Calculated properties

crystal & space group & system & functional & result \\
\hline
AuMnSe2 & P63/mmc & (10-10) face & r²SCAN & surface energy γ 0.30 J m-2 \\
Ca12GeHf5O24 & P-1 & - & r²SCAN & modulus of rigidity 76 GPa; E 192 GPa \\
Ba2P7Br & P21/m & - & DD-r2SCANH with spin-orbit coupling & DD-r2SCANH minimum direct gap minus fundamental gap 0.37 eV \\
Mg4O5Zn & I4/m & - & HSE & calculated band-gap energy 5.21 eV \\
Ga2Ge2S5 & Pna21 & - & the study of doping limits (r2SCAN, against HSE06's band edges) & p-type Fermi-level pinning energy above the valence-band maximum 0.76 eV; depth of the n-type pinning level below the bottom of the conduction band 1.16 eV; lesser of the p-type doping limit above EV and the n-type doping limit below EC 0.76 eV \\
O4PtZn2 & P4122 & - & r²SCAN & calculated band-gap energy 2.20 eV \\
C4NTi3W2 & R-3m & - & r²SCAN & calculated band-gap energy 0.00 eV \\
AlCoMn2 & F-43m & - & r²SCAN & Wulff shape elongation 1; degree of flatness of the equilibrium particle shape 1; weighted surface energy of the Wulff shape 2.17 J m-2; formation energy of a 5-nanometer particle -0.078 eV per atom; sphericity of the Wulff shape 0.96 \\
Bi11Co2Er9Ni6Zr2 & C2 & - & optB88-vdW & density 10.47 g/cm^3; energy above the lowest-energy combination of other phases 41 meV per atom; DOS at EF 0.09 per eV per atom \\
AlF7SrZn & C2/c & - & r²SCAN & average volume per atom 11.5 Å^3/atom \\
CuLi15Ni4O32P8 & P1 & - & r2SCAN+U & average volume per atom 10.8 Å^3/atom \\
Pt4Si & Cmmm & - & r²SCAN & total magnetic moment per atom 0.00 Bohr magnetons per atom \\
AsO5Ta & C2/c & - & r2SCAN, harmonic & r2SCAN frequency of the lowest optical mode at Γ (negative values denote imaginary frequencies) -41 1/cm; frequency of the top phonon branch at Γ at the r2SCAN level, ignoring LO-TO splitting 1022 1/cm; lowest cell-doubling phonon frequency (r2SCAN, negative if imaginary) -29 1/cm; largest imaginary phonon frequency (r2SCAN, given as negative, 0 if none) -41 1/cm; max. phonon freq. (r2SCAN) 1027 1/cm \\
AlSiTe3 & R-3 & - & HSE06+D3 & total magnetic moment per atom 0.00 Bohr magnetons per atom \\
AlSe & P63/mmc & - & HSE06+D3 & total magnetic moment per atom 0.00 Bohr magnetons per atom \\
Al2SiZr & Pmma & - & r²SCAN & density 4.20 g/cm^3; energy above the lowest-energy combination of other phases 120 meV per atom; energy of cohesion 4.78 eV per atom; DOS at EF 0.37 per eV per atom \\
La4O5Te & P-3m1 & (01-12) face & r²SCAN & surface energy γ 0.54 J m-2 \\
Ac3BiO & Pm-3m & - & r2SCAN+rVV10 & density 10.25 g/cm^3; energy above the lowest-energy combination of other phases 281 meV per atom; energy of cohesion 4.85 eV per atom; DOS at EF 1.13 per eV per atom \\
BaAu2O4 & I41/a & - & r²SCAN & density 9.18 g/cm^3; energy above the lowest-energy combination of other phases -226 meV per atom; energy of cohesion 4.07 eV per atom \\
AsGe2MgP3Zn & P1 & - & r2SCAN+rVV10 & formation energy from the elements -0.30 eV per atom \\
As3BGa2 & Cc & - & HSE & calculated smallest direct band-gap energy Eg,dir 1.81 eV; calculated electronic band gap Eg with SOC included 1.50 eV \\
SrWO4 & Cmc21 & - & r²SCAN & average volume per atom 13.5 Å^3/atom \\
I2SZn2 & P3m1 & - & r2SCAN+rVV10 & bulk modulus B0 33 GPa \\
LaS2U & P4/nmm & - & r²SCAN & formation energy from the elements -2.06 eV per atom \\
KNaCaLu4O8 & P21/m & - & r²SCAN & bulk modulus B0 74 GPa \\
GeO6Sr2V & I4/mmm & - & r2SCANh & formation energy from the elements -2.77 eV per atom \\
Sc3Te3Se & I4132 & - & r2SCAN+rVV10 & formation energy from the elements -1.55 eV per atom \\
Hf2N4Ti3 & P-3m1 & - & r²SCAN & Wulff shape elongation 1.07; degree of flatness of the equilibrium particle shape 1; surface area fraction of the dominant form on the equilibrium crystal shape 92 %; weighted surface energy of the Wulff shape 1.69 J m-2; formation energy of a 5-nanometer particle -1.555 eV per atom; sphericity of the Wulff shape 0.82 \\
Cu2Te4W & I-42m & - & r²SCAN & density 6.65 g/cm^3; energy above the lowest-energy combination of other phases 12 meV per atom; energy of cohesion 3.64 eV per atom \\
NiNb2O6 & P42/mnm & - & r2SCAN+U+rVV10 & total magnetic moment per atom 0.00 Bohr magnetons per atom \\
Ba3Li3Lu2O9Sc & C2221 & - & r2SCAN+rVV10 & total magnetic moment per atom 0.00 Bohr magnetons per atom \\
TaVO5 & Cmcm & - & derived from HSE06, and from the study of self-trapping (r2SCAN, with the carrier's self-interaction removed), with any spin-orbit correction & calculated self-trapped electron level above the VBM (any SOC correction included in the gap) 2.51 eV \\